At the DFT-r2SCAN level, a neutral O vacancy in Ag21Cu3Si7BO32 (R3) (O-rich) shows a formation energy of 0.12 eV. At the r2SCANh level, Sn₈Zn₈Cu₁₅KS₃₂ (P4̄) shows a heat of formation of -0.61 eV atom⁻¹.